First-principles data

According to r2SCAN, In₂Si₃B₂O₁₀ (Fdd2, orthorhombic) has a net moment of 0.00 μB per atom.
At the r2SCAN+rVV10 level, KSrTa₂O₆ (P4/mmm, tetragonal) shows a least plasma energy over polarisations of 3.91 eV, a share of sunlight that a flat surface absorbs of 45 %, a plasmonic quality −ε1/ε2 at 633 nm of 0.17 and a reflectance at 633 nm of 34 %.
At the r2SCAN+U level, Li3CrF6 (R3) shows an energy of formation of -3.15 eV per atom.
At the an optimally tuned hybrid with spin-orbit coupling level, RbLiPb₂Te₃ (R3m, rhombohedral) shows a calculated band gap of 1.12 eV.
According to at 0 K, r2SCAN, LiGaH₄ (I-4, tetragonal) has a largest clamped Pockels coefficient r of 2.13 pm/V, a clamped n³r in the best direction of 8.2 pm/V and a largest clamped n³r over the permittivity along the field of 1.70 pm/V.
At the vdW-DF-cx level, NbO₂I (Ama2, orthorhombic) shows a density of 5.47 g/cm³ and an energy above competing phases of -24 meV/atom.
According to r2SCAN, NbMoSn (Cmcm, orthorhombic) has a net moment of 0.00 μB per atom.
At the HSE06 level, KYHgTe₃ (Cmcm, orthorhombic) shows a calculated least direct gap of 1.64 eV.
At the PBE level, ScZr₃Cd₄ (I4/mmm, tetragonal) shows a lowest plasma frequency of any direction of 2.05 eV, a highest plasma frequency of any direction of 2.27 eV, a root-mean-square Fermi velocity of 1.98 10⁵ m/s, a resistivity times mean free path of 22.8 10⁻¹⁶ Ω m², a resistivity times mean free path, along the best axis of 22.0 10⁻¹⁶ Ω m² and a resistivity times mean free path, along the worst axis of 24.5 10⁻¹⁶ Ω m².
At the PBEsol level, Mg₂Rh₅GeB₂ (P4/mbm, tetragonal) shows a mean linear thermal expansion at 300 K in the full quasi-harmonic approximation by PBEsol of 9.8 10⁻⁶/K and a share of the other modes' expansion at 300 K that stiffening modes cancel, by PBEsol of 0.0 %.
At the r2SCAN level, CsAl(SeO₄)₂ (P-3, trigonal) shows a static permittivity of 6.1.
At the r2SCAN level, Li₂Ge₂O₅ (Ccc2, orthorhombic) shows a bulk modulus of 70 GPa.
At the r2SCAN level, SrRe₂O₈ (P4/nbm, tetragonal) shows a volume of 21.1 Å³ per atom.
At the the Bethe-Salpeter equation (on r2SCAN's bands) level, GeCl2 (Pnma) shows a total oscillator strength of the first bright exciton of 0.16 per nm³, a height of the lowest singlet exciton above the lowest triplet of 315.9 meV, a binding energy of the lowest singlet exciton by the Bethe-Salpeter equation of 0.579 eV and a height of the first bright exciton above the lowest singlet of 181 meV.
At the r2SCAN level, Mn2Cu4InAl (R-3m) shows a volume of 13.8 Å³ per atom.
At the PET-OMAD, anharmonic (SCPH), static frequency at 300 K, on a structure that the potential relaxed and DFT didn't level, BaNi₂Ge (P6₃/mmc, hexagonal) (temperature: 300) shows a static frequency of the lowest optical mode at Γ at 300 K by SCPH in a learned potential of 33 cm⁻¹.